DFT results

Calculations on orthorhombic IrO3Sr(001) surface (11.0 Å thick) with r²SCAN yield a VBM depth below vacuum of 5.12 eV.

With WC, we obtain for Ba2F6Mg(100) surface (I4/mmm) (4.0 Å thick) a VBM depth below vacuum of 7.77 eV.